DFT results

We ran r2SCAN on Hf4PdC2 (#63) and found that its Hf 5d orbital occupancy per atom is 2.9, its barycentre of the filled part of the Hf 5d band referenced to the Fermi energy is -2.62 eV, its Pd 4d orbital occupancy per atom is 9.1, its barycentre of the filled part of the Pd 4d band referenced to the Fermi energy is -4.11 eV, its C 2p orbital occupancy per atom is 3.4 and its barycentre of the filled part of the C 2p band referenced to the Fermi energy is -3.19 eV.
When TaW3Mo8 (#65) is calculated with r2SCAN, the Ta 5d orbital occupancy per atom is 3.9, the barycentre of the filled part of the Ta 5d band referenced to the Fermi energy is -2.66 eV, the W 5d orbital occupancy per atom is 4.9, the barycentre of the filled part of the W 5d band referenced to the Fermi energy is -3.11 eV, the Mo 4d orbital occupancy per atom is 5.2 and the barycentre of the filled part of the Mo 4d band referenced to the Fermi energy is -2.89 eV.
When C6H17Cl3GeO2P2 (#2) is calculated with r2SCAN+rVV10, the Ge 4s orbital occupancy per atom is 1.8, the DOS-weighted average of E − E_VBM over occupied Ge 4s states is -5.53 eV, the Ge 4p orbital occupancy per atom is 1.4, the DOS-weighted average of E − E_VBM over occupied Ge 4p states is -2.76 eV, the H 1s orbital occupancy per atom is 0.6 and the DOS-weighted average of E − E_VBM over occupied H 1s states is -5.43 eV.
When Ti3Al5 (#65) is calculated with r2SCAN, the Ti 3d orbital occupancy per atom is 3.0, the barycentre of the filled part of the Ti 3d band referenced to the Fermi energy is -1.55 eV, the Al 3p orbital occupancy per atom is 2.3 and the barycentre of the filled part of the Al 3p band referenced to the Fermi energy is -3.51 eV.
When ZrNi6In (#123) is calculated with r2SCAN, the Zr 4d orbital occupancy per atom is 3.3, the barycentre of the filled part of the Zr 4d band referenced to the Fermi energy is -2.96 eV, the Ni 3d orbital occupancy per atom is 8.9, the barycentre of the filled part of the Ni 3d band referenced to the Fermi energy is -1.74 eV, the In 5s orbital occupancy per atom is 1.3 and the barycentre of the filled part of the In 5s band referenced to the Fermi energy is -6.66 eV.
We ran r2SCAN+rVV10 on NaTl2PaS4 (P2/m) and found that its Tl 6s orbital occupancy per atom is 1.9, its DOS-weighted average of E − E_VBM over occupied Tl 6s states is -4.27 eV, its Tl 6p orbital occupancy per atom is 0.9, its Pa 6d orbital occupancy per atom is 2.7, its Pa 5f orbital occupancy per atom is 1.7 and its DOS-weighted average of E − E_VBM over occupied Pa 5f states is -1.53 eV.
When KTlRhF6 (#149) is calculated with r2SCAN, the K 3p orbital occupancy per atom is 6.0, the DOS-weighted average of E − E_VBM over occupied K 3p states is -11.81 eV, the Tl 6s orbital occupancy per atom is 1.7, the DOS-weighted average of E − E_VBM over occupied Tl 6s states is -2.85 eV, the Tl 6p orbital occupancy per atom is 0.4 and the DOS-weighted average of E − E_VBM over occupied Tl 6p states is -4.30 eV.
We ran r2SCAN on Fr2RbYbF6 (#225) and found that its F 2p orbital occupancy per atom is 5.7 and its DOS-weighted average of E − E_VBM over occupied F 2p states is -2.90 eV.